* 2H β-gallium(II) selenide, two-dimensional structure, 3 layers: PBE+D3 conduction band minimum below the vacuum level 4.01 eV [experiment: GaSe (phase not stated): electron affinity = 3.35 eV]
* 1T-tin(IV) selenide in P-3m1, trigonal, two-dimensional structure, 2 layers: PBEsol+D3 conduction band minimum below the vacuum level 5.41 eV [experiment: SnSe2 (P-3m1): electron affinity = 5.18 eV (n-type)]